orthorhombic BaSi2 (space group Pnma), under biaxial strain of +1.2% in the (100) plane / r2SCAN / largest Si–ligand distance in the first coordination shell 2.415 Å / lattice strain Δd/d0 of the (100) planes -1.079 %
orthorhombic Ca3 O1 Si1 (space group Imma), uniaxial strain ∥ [100]: +1% / HSE06 / largest Si–ligand distance in the first coordination shell 3.569 Å / mean transverse strain ε_trans -0.164 %